DFT results

## La substituting for Al in amorphous Al2O3 sandwiched between Ru(0001) electrodes, N = 10.5×10¹³ cm⁻², 2.8 Å from the electrode's outermost plane at interface 1, site with 3 O and 2 Ru bonds
PBEsol results
remark: one site in one model; the defect moves or rebonds away from this site; includes another atom's leaving its site
Bader electron transfer from the defect to the electrode: 0.10
Bader partial charge of La: 1.95 e

## W in Im-3m, randomly placed interstitial N atoms, 12.0 per 100 lattice sites
r2SCAN on PBEsol geometries results
electronic density of states at the Fermi energy, N(EF): 0.50 states/(eV atom)

## baddeleyite-type hafnium oxide, aluminum dopant on a hafnium site, in the q = -1 charge state
r2SCAN results
Al off-site displacement Δr: 0.25 angstrom

## clean molybdenum (110) surface, inhibitor layer of benzoic acid (bound by PhCOOH → C7H5O2* + ½ H2), A = 1.54 nm² per cell
rev-vdW-DF2//r2SCAN+rVV10 results
remark: r2SCAN+rVV10 missed its lab check on layers' densities and losses
θ_sat, until sites run out or further molecules gain over 2.0 eV less than the first: 2.0 molecules per nm²

## Si on C's site near the interface of SiO2 on 4H-SiC(11-20), 6.8 Å into the 4H-SiC from interface 2, at a site bonded to 4 Si
HSE06 results
remark: one site in one model; one charge is only metastable; this method missed its lab check
E_opt(+2 → +1) above EV of 4H-SiC: 0.12 eV
Franck-Condon relaxation energy in charge state +1 after the vertical transition from +2: 0.30 eV
mass-weighted structural difference between the equilibrium geometries in charge states +2 and +1: 0.8 amu^½ Å

## α-quartz silica in P3221, trigonal, interstitial oxygen, charge +1, spin 1/2, about C1 symmetry, nucleus: Si with 4 O at 1.58 to 1.77 Å, 2.65 Å from the atom with the most spin
r2SCAN on HSE06 geometries results
N↑ − N↓ in the atom's Voronoi cell: -0.005 electrons

## IGZO in P2/m, monoclinic, lithium–zinc complex (Li_Zn–Zn_Ga), ordered-cation model, ground-state structure for each q
HSEsol results
remark: not checked against measurements
relaxation volume in charge state 0: 5.5 Å³
slope of the defect formation energy versus biaxial strain in the (001) plane (tensile positive) for charge state 0: -84 meV/%
strain coefficient of the formation energy for uniaxial stress along [100], tension positive, charge state q = 0: -64 meV/%

## pair of neutral Y and Ir atoms in vacuum, lab energies for Ir on stationary Y, classical scattering off the repulsive wall of the lowest electronic state found
scalar-relativistic r2SCAN results
remark: not checked against measurements
cross-section for nuclear stopping at an energy of 316 eV: 657 eV Å²
cross-section for nuclear stopping at an energy of 949 eV: 1340 eV Å²
cross-section for nuclear stopping at an energy of 3162 eV: 2630 eV Å²
cross-section for nuclear stopping at an energy of 9486 eV: 4380 eV Å²